[HSE06@PBE] GaInPAs(1 0 0) in Pmn21, orthorhombic, 4.1 Å film: EA = 3.35 eV
[r2SCAN meta-GGA] SnNa8GeO6 in P1, triclinic (remark: doubtful: it includes the strain energy of another functional's geometry): energy of mixing ΔE_mix (reference states: Na4SnO3 and Na4GeO3, both in space group P1) = 2.005 meV atom⁻¹
[PW91] NbLi4KO5 in P-1, triclinic (remark: doubtful: it includes the strain energy of another functional's geometry): formation energy per atom = -2.27 eV per atom
[rVV10] 1T-HfS2: V/N = 22.7 A^3/atom
[DFT (PBEsol)] Y2MgSb2 in P4/mbm, tetragonal: formation energy per atom = -0.89 eV per atom
[SevenNet-l3i5 (machine-learned potential)] Sc2ZnGeO6 in R3: Hill-averaged shear modulus GH = 65.73 GPa, Young's modulus (Voigt–Reuss–Hill average) = 165.6 GPa, elastic modulus C11 = 284.2 GPa, elastic modulus C12 = 124.8 GPa, elastic modulus C13 = 55.37 GPa, elastic modulus C33 = 120.2 GPa
[r2SCAN meta-GGA] NiRuSi in Pm, monoclinic, neutral Si-site vacancy (site 2 of 4), 24-atom cell, from the pure elements (remark: doubtful: it includes the strain energy of another functional's geometry): E_form = 2.62 eV
[DFT (PBEsol)] FePTe3 in C2/m, monoclinic, nanosheet, 1 layer (remark: doubtful: the average over energy may be far from the value at the Fermi level itself, and can even change the other way): DOS near EF (about ±0.2 eV) = 0.504 states/eV per atom
[DFT (PBE)] BaHfCCl in R3m, neutral C vacancy, 28-atom cell: DOS near EF (about ±0.4 eV) = 0.447 states/eV per atom
[DFT (PBE)] Al3InAs4 in Amm2, orthorhombic: a-axis lattice constant = 4.132 Å, lattice parameter b = 8.263 Å, unit-cell edge length c = 11.68 Å
[PET-OMat-S (machine-learned potential)] In2Sb2SeTe5 in Cm, monoclinic: bulk modulus = 12 GPa
[DFT (PBE)] TiZrTe4, nanosheet: DOS near EF (about ±0.4 eV) = 0.424 states/eV per atom
[DFT (PBEsol)] Ti2SiGe(1 0 0) in C2/m, monoclinic, 11.1 Å film: DOS near EF (about ±0.2 eV) = 0.606 states/eV per atom
[r2SCAN+rVV10] ZrSe3 in P21/m, monoclinic, nanosheet, 2 layers: ionization energy = 5.43 eV
[DFT (PBE)] NaKBr2F8 in I422, tetragonal, neutral Br-site vacancy, 24-atom cell: average nearest-neighbor outward relaxation at the defect site = 0.922 Å, displacement d_max of the most displaced host atom = 1.898 Å
[PBE+D3(BJ)] MoSeTe in P-3m1, sheet, 2 layers: EA = 4.36 eV